- gas-phase reaction HF + Si(O)(OSiH3)2 → SiF(OH)(OSiH3)2, second reactant: a molecular model of a silanone, which is an Si=O; surface modeled: silica: ωB97X-D3(BJ) H–F bond distance (reacting bond, first reactant) 0.93 Å, H-F Mayer BO (reacting bond, reactant 1) 0.97
- gas-phase protonolysis TS for InF₃ + HCOOH → In(HCOO)F₂ + HF, reaction path with 2S+1 = 1: ωB97X-D3(BJ) H-F distance (forming bond) 0.96 Å, MBO(H···F) for the bond being formed 0.86